Calculated properties

1. an α-In2Se3-type monolayer of Ga2S2Se (S-Ga-Se-Ga-S from the bottom), uniform polarization reversal at fixed lattice: LDA (remark: not checked against measurements; the gap closes away from the polar form, so it's sensitive to the k-mesh) switching barrier 62.82 meV per 5-atom cell
2. cubic GaAs (space group F-43m), Mn_Ga at the perfect screw dislocation, Burgers vector 1/2⟨110⟩, line along ⟨110⟩, core structure: glide set, reconstructed with a double period, one defect per 16.0 Å of line: r2SCAN distance from Mn to its nearest atom (at the core, charge -1) 2.52 Å, Löwdin charge of Mn (at the core, charge -1) 1.08 e, Hirshfeld moment of Mn (at the core, charge -1) 4.40 μB, distance of its best site from the core's centre (charge -1) 2.7 Å, excess Voronoi volume of its best site in the clean core (charge -1) 5.6 %
3. added chlorine atom in amorphous Ru70Ta30, in one cell, at the most stable site, with nearby atoms Ru 2.32, Ru 2.35, Ru 2.46, Ta 2.50, Ta 2.59, Ta 2.62 Å away, without zero-point energy: PBEsol on rescaled r2SCAN geometries (remark: not checked against measurements; a learned potential made the glass) solution energy at the most stable site (per atom, from Cl2 gas) 0.48 eV
4. MgO, (B_Mg + Ti_Mg) complex, charge +1, C1 symmetry, local vibrational mode: the 2nd highest of 4: HSE06 at r2SCAN's lattice (remark: its lab check passed, but had no case like this) harmonic wavenumber 1174 cm-1
5. Si–N bond cleavage in the silicon nitride cluster model Si(NH2)F2-N(SiH3)2 by F⁻ with NH4⁺ in aqueous solution, 3 further explicit waters, etchant at 1 mol/L, its parts already together, associative path: LC-ωPBE-D3(BJ)/SMD//B3LYP-D4 (remark: this method missed its lab check) Gibbs energy of the reactant complex relative to the separated reactants (25 °C) 25.2 kJ/mol, Gibbs energy of the first intermediate relative to the separated reactants (adduct, 25 °C) -3.6 kJ/mol, Gibbs energy of the second transition state relative to the separated reactants (H transfer, 25 °C) 4.7 kJ/mol, Gibbs energy of the second intermediate relative to the separated reactants (adduct, 25 °C) -3.4 kJ/mol, Gibbs energy of the third transition state relative to the separated reactants (Si-O forms and H transfer, 25 °C) 15.0 kJ/mol, Gibbs energy of the third intermediate relative to the separated reactants (adduct, 25 °C) -43.8 kJ/mol
6. cubic La2O3, P_i: HSE06 (remark: a lower state may be missing; this method missed its lab check) highest stable charge 5 e, lowest stable charge -3 e
7. Sb_2 cluster on uncovered β-Si3N4(0001), lowest form found, unreacted with the surface: rev-vdW-DF2 (remark: the same calculation in r2SCAN+rVV10 missed its lab check; the surface is metastable, as it has a lower form) binding energy per atom against isolated adatoms (positive if bound) 0.73 eV, energy to detach one atom as an isolated adatom 1.47 eV, binding energy per atom against free atoms (positive if bound) 3.87 eV
8. tellurobismuthite (Bi2Te3), Ti_Bi: r2SCAN+rVV10 with HSE06 band edges (remark: spin-orbit coupling matters here, and is left out; less sure for a partly filled d or f shell; this method missed its lab check) transition level above valence band (+1/0) 0.52 eV, transition level below conduction band (+1/0) 0.32 eV
9. Al(C2H5)I(ads) → AlI(ads) + C2H5(ads) on Al-terminated ZrAl3-type ZrAl3(110): rev-vdW-DF2 (remark: this method missed its lab check) activation barrier from the adsorbed reactant 0.45 eV
10. interstitial H near the SiO2/Si0.75Ge0.25(001) interface, with Si0.75Ge0.25 strained to match Si, 0.6 Å into the amorphous SiO2 from interface 1, bonded to 1 Si at charge +1, bonded to 1 Si at charge -1, Fermi level at the VBM of Si0.75Ge0.25, against H2 molecules: HISS (remark: one site in one model; includes a wider rearrangement of the stack; not checked against measurements) formation energy (charge +1) -0.53 eV
11. the gas-phase ligand exchange Ru(CH3)Cl3 + Al(CH3)3 → Ru(CH3)2Cl2 + Al(CH3)2Cl: r2SCAN-D4//ωB97X-D3(BJ) (remark: not checked against measurements; a ground state's spin is unsure) reaction enthalpy at 298 K -126.7 kJ/mol
12. orthorhombic (Pca2_1) HfO2(001) ferroelectric capacitor with Nb(110) electrodes at zero bias, 8 cation planes thick, bcc Nb strained to fit the film, abrupt single-domain model, polarization counted from cubic fluorite: PBEsol on r2SCAN+rVV10 geometries (remark: not checked against measurements) out-of-plane electric field in the film (negative if it opposes the polarization) 2.6 MV/cm
13. the transition state of the gas-phase protolysis Si(CH3)2(N(CH3)2)(OH) + H2O → Si(CH3)(N(CH3)2)(OH)2 + CH4, singlet path: ωB97X-D3(BJ) H-C distance (forming bond) 1.37 Å, H-C Mayer bond order (forming bond) 0.44
14. rearranged form of bare monoclinic HfO2(001), then modified (O replaced by S: 8.5 per nm²), recoil ejection of HfS from the surface, kick along the outward normal to the group HfS as a whole with ligands that it shared with its neighbours, which has 2 Hf-O, 3 Hf-S and 1 S-Hf bonds to the surface and whose Hf lies 1.38 Å below the highest atom, 1.06 nm² cell at 0 K: r2SCAN (remark: not checked against measurements) frozen-atom removal energy (to take neutral HfS far away with every atom frozen) 14.71 eV
15. amorphous In2O3, In atom (bonded to 5 O at 2.07 to 2.20 Å) (the higher in coupling of 2 such), defect-free, quenched sample 6: r2SCAN (remark: such values missed their lab check, which had only other elements; a learned potential made the glass) quadrupole coupling C_Q of ¹¹⁵In -176 MHz, field-gradient asymmetry η 0.72
16. outward diffusion of N at the Al-terminated NiAl(100) surface, the most weakly bound atom of an adsorbed layer of 4.5 N atoms/nm² (3 per cell), with the others left on the surface, from its most stable site up to 2.15 Å deep to that on the surface: rev-vdW-DF2 + harmonic transition-state theory (remark: not checked against measurements; almost no barrier, so only a formal rate) log10 of the rate constant in s⁻¹ (200 °C) 12.8, log10 of the rate constant in s⁻¹ (300 °C) 12.9, log10 of the rate constant in s⁻¹ (400 °C) 12.9